First-principles data

DFT-LDA gives tetragonal (P42/nmc) ZrO2 with Ti on 6.25% of the cation sites (clamped to the polar phase's (111) plane at +2% biaxial strain, in its own lowest orientation, one quasi-random Zr30Ti2O64 cell) (remark: not checked against measurements) a smallest of the three pseudocubic lattice parameters of 5.037 Å, a median of the three pseudocubic lattice parameters of 5.057 Å and a longest pseudocubic lattice constant of 5.172 Å.
GGA-PBEsol predicts that tetragonal (P42/nmc) HfO2:Sc,F with Sc at a cation-site fraction of 6.25% and F at an anion-site fraction of 3.12% (zero pressure, one Hf30Sc2O62F2 SQS) (remark: not checked against measurements) has a smallest of the three pseudocubic lattice parameters of 5.051 Å, a median of the three pseudocubic lattice parameters of 5.054 Å and a longest pseudocubic lattice constant of 5.174 Å.
GGA-PBEsol predicts that co-substituted antipolar Pbca-ZrO2 with Sc at a cation fraction of 12.5% and F at an anion fraction of 6.25% (zero pressure, one Zr28Sc4O60F4 SQS) (remark: not checked against measurements) has a smallest of the three pseudocubic lattice parameters of 5.019 Å, a median of the three pseudocubic lattice parameters of 5.081 Å and a longest pseudocubic lattice constant of 5.239 Å.
DFT-LDA gives Pbcn-HfO2 containing 6.25 at.% Ta (cation basis) and 3.12 at.% N (anion basis) (zero pressure, one Hf30Ta2O62N2 SQS) (remark: not checked against measurements) a smallest of the three pseudocubic lattice parameters of 4.875 Å, a median of the three pseudocubic lattice parameters of 5.139 Å and a longest pseudocubic lattice constant of 5.646 Å.
r²SCAN predicts that monoclinic P21/c HfO2 with 6.25% cation-site Al doping and 1.56% of O sites vacant for charge compensation (coherent with the (001) plane of the polar phase at -1% biaxial strain, in its own most stable orientation, one SQS supercell (Hf30Al2O63)) (remark: not checked against measurements) has a smallest of the three pseudocubic lattice parameters of 4.960 Å, a median of the three pseudocubic lattice parameters of 5.191 Å and a longest pseudocubic lattice constant of 5.306 Å.
DFT-LDA gives orthorhombic antipolar Hf0.5Zr0.5O2 (space group No. 61, Pbca) containing cerium on 6.25% of its cation sites (coherent with the (001) plane of the polar phase at +1% biaxial strain, in its own most stable orientation, one SQS supercell (Hf15Zr15Ce2O64)) (remark: not checked against measurements) a smallest of the three pseudocubic lattice parameters of 4.959 Å, a median of the three pseudocubic lattice parameters of 5.075 Å and a longest pseudocubic lattice constant of 5.267 Å.
GGA-PBEsol predicts that Ge-doped t-Hf0.5Zr0.5O2 (P42/nmc, 6.25% Ge on cation sites) (coherent with the (111) plane of the polar phase at 0% biaxial strain, in its own most stable orientation, one SQS supercell (Hf15Zr15Ge2O64)) (remark: not checked against measurements) has a smallest of the three pseudocubic lattice parameters of 5.038 Å, a median of the three pseudocubic lattice parameters of 5.058 Å and a longest pseudocubic lattice constant of 5.192 Å.
r2SCAN+rVV10 gives non-polar orthorhombic (Pbcn) Hf0.75Zr0.25O2 (stress-free, one quasi-random Hf24Zr8O64 cell) a smallest of the three pseudocubic lattice parameters of 4.924 Å, a median of the three pseudocubic lattice parameters of 5.206 Å and a longest pseudocubic lattice constant of 5.708 Å.
HSE predicts that monoclinic P21/c Hf0.25Zr0.75O2 with 6.25% cation-site Ba doping and 3.12% of O sites vacant for charge compensation (zero pressure, one Zr23Hf7Ba2O62 SQS) (remark: not checked against measurements) has a smallest of the three pseudocubic lattice parameters of 5.135 Å, a median of the three pseudocubic lattice parameters of 5.262 Å and a longest pseudocubic lattice constant of 5.328 Å.
DFT-LDA gives monoclinic P21/c ZrO2 with 6.25% cation-site Al doping and 1.56% of O sites vacant for charge compensation (coherent with the (111) plane of the polar phase at +2% biaxial strain, in its own most stable orientation, one SQS supercell (Zr30Al2O63)) (remark: not checked against measurements) a smallest of the three pseudocubic lattice parameters of 4.917 Å, a median of the three pseudocubic lattice parameters of 5.062 Å and a longest pseudocubic lattice constant of 5.259 Å.
r²SCAN predicts that orthorhombic antipolar ZrO2 (space group No. 61, Pbca) containing germanium on 6.25% of its cation sites (coherent with the (111) plane of the polar phase at -3% biaxial strain, in its own most stable orientation, one SQS supercell (Zr30Ge2O64)) (remark: not checked against measurements) has a smallest of the three pseudocubic lattice parameters of 4.988 Å, a median of the three pseudocubic lattice parameters of 5.035 Å and a longest pseudocubic lattice constant of 5.213 Å.
GGA-PBEsol predicts that antipolar orthorhombic (Pbca) Hf0.5Zr0.5O2 with Sc on 6.25% of the cation sites and compensating vacancies on 1.56% of the O sites (clamped to the polar phase's (001) plane at -3% biaxial strain, in its own lowest orientation, one quasi-random Hf15Zr15Sc2O63 cell) (remark: not checked against measurements) has a smallest of the three pseudocubic lattice parameters of 4.883 Å, a median of the three pseudocubic lattice parameters of 5.076 Å and a longest pseudocubic lattice constant of 5.276 Å.
r2SCAN+rVV10 gives (Y,Ti):Hf0.5Zr0.5O2, tetragonal P42/nmc, 12.5% Y plus 6.25% Ti cation-site substitution with compensating vacancies on 3.12% of O sites (zero pressure, one Hf13Zr13Y4Ti2O62 SQS) (remark: not checked against measurements; the tetragonal cell is distorted, and is tetragonal only on average) a smallest of the three pseudocubic lattice parameters of 5.093 Å, a median of the three pseudocubic lattice parameters of 5.111 Å and a longest pseudocubic lattice constant of 5.173 Å.
GGA-PBEsol predicts that lanthanum-doped Hf0.5Zr0.5O2, antipolar orthorhombic phase (Pbca), 6.25% of cation sites doped, 1.56% of oxygen sites vacant as compensation (coherent with the (001) plane of the polar phase at -3% biaxial strain, in its own most stable orientation, one SQS supercell (Hf15Zr15La2O63)) (remark: not checked against measurements) has a smallest of the three pseudocubic lattice parameters of 4.908 Å, a median of the three pseudocubic lattice parameters of 5.113 Å and a longest pseudocubic lattice constant of 5.311 Å.
GGA-PBEsol predicts that P42/nmc-phase Hf0.5Zr0.5O2 whose cation sites are 6.25% Al and whose O sites are 1.56% vacant, the vacancies compensating the dopant (coherent with the (111) plane of the polar phase at 0% biaxial strain, in its own most stable orientation, one SQS supercell (Hf15Zr15Al2O63)) (remark: not checked against measurements; the tetragonal cell is distorted, and is tetragonal only on average) has a smallest of the three pseudocubic lattice parameters of 5.061 Å, a median of the three pseudocubic lattice parameters of 5.068 Å and a longest pseudocubic lattice constant of 5.186 Å.
HSE gives m-phase HfO2 (P21/c) with a titanium content of 25% of all cations (zero pressure, one Hf24Ti8O64 SQS) (remark: not checked against measurements) a smallest of the three pseudocubic lattice parameters of 5.052 Å, a median of the three pseudocubic lattice parameters of 5.097 Å and a longest pseudocubic lattice constant of 5.267 Å.
r2SCAN+rVV10 predicts that orthorhombic antipolar HfO2 (space group No. 61, Pbca) containing silicon on 6.25% of its cation sites (coherent with the (001) plane of the polar phase at +2% biaxial strain, in its own most stable orientation, one SQS supercell (Hf30Si2O64)) (remark: not checked against measurements) has a smallest of the three pseudocubic lattice parameters of 4.903 Å, a median of the three pseudocubic lattice parameters of 5.087 Å and a longest pseudocubic lattice constant of 5.376 Å.
GGA-PBEsol predicts that tetragonal (P42/nmc) Hf0.5Zr0.5O2 with Mn on 9.38% of the cation sites and compensating vacancies on 4.69% of the O sites (stress-free, one quasi-random Zr15Hf14Mn3O61 cell) (remark: not checked against measurements; the tetragonal cell is distorted, and is tetragonal only on average; an electronic state is unsure) has a smallest of the three pseudocubic lattice parameters of 5.090 Å, a median of the three pseudocubic lattice parameters of 5.094 Å and a longest pseudocubic lattice constant of 5.096 Å.
DFT-LDA gives La/V co-doped tetragonal ZrO2 (P42/nmc) with 6.25% La and 6.25% V on the cation sites (zero pressure, one Zr28La2V2O64 SQS) (remark: not checked against measurements) a smallest of the three pseudocubic lattice parameters of 5.055 Å, a median of the three pseudocubic lattice parameters of 5.106 Å and a longest pseudocubic lattice constant of 5.120 Å.
r²SCAN gives tetragonal (P42/nmc) ZrO2 with Si on 12.5% of the cation sites (stress-free, one quasi-random Zr28Si4O64 cell) (remark: not checked against measurements; the tetragonal cell is distorted, and is tetragonal only on average) a smallest of the three pseudocubic lattice parameters of 5.049 Å, a median of the three pseudocubic lattice parameters of 5.059 Å and a longest pseudocubic lattice constant of 5.268 Å.
r2SCAN+rVV10 predicts that antipolar orthorhombic (Pbca) HfO2 (clamped to the polar phase's (011) plane at -1% biaxial strain, in its own lowest orientation) (remark: not checked against measurements) has a smallest of the three pseudocubic lattice parameters of 4.992 Å, a median of the three pseudocubic lattice parameters of 5.043 Å and a longest pseudocubic lattice constant of 5.179 Å.
HSE predicts that (Y,Ge):Hf0.5Zr0.5O2, tetragonal P42/nmc, 12.5% Y plus 6.25% Ge cation-site substitution with compensating vacancies on 3.12% of O sites (zero pressure, one Hf13Zr13Y4Ge2O62 SQS) (remark: not checked against measurements; the tetragonal cell is distorted, and is tetragonal only on average) has a smallest of the three pseudocubic lattice parameters of 5.096 Å, a median of the three pseudocubic lattice parameters of 5.112 Å and a longest pseudocubic lattice constant of 5.173 Å.
GGA-PBEsol gives m-phase Hf0.5Zr0.5O2 (P21/c) with a silicon content of 6.25% of all cations (coherent with the (111) plane of the polar phase at +2% biaxial strain, in its own most stable orientation, one SQS supercell (Hf15Zr15Si2O64)) (remark: not checked against measurements) a smallest of the three pseudocubic lattice parameters of 4.948 Å, a median of the three pseudocubic lattice parameters of 5.157 Å and a longest pseudocubic lattice constant of 5.260 Å.
r²SCAN predicts that scandium and niobium co-doped ZrO2, antipolar orthorhombic phase (Pbca), at 6.25% and 6.25% of cation sites, respectively (zero pressure, one Zr28Sc2Nb2O64 SQS) (remark: not checked against measurements) has a smallest of the three pseudocubic lattice parameters of 5.028 Å, a median of the three pseudocubic lattice parameters of 5.085 Å and a longest pseudocubic lattice constant of 5.255 Å.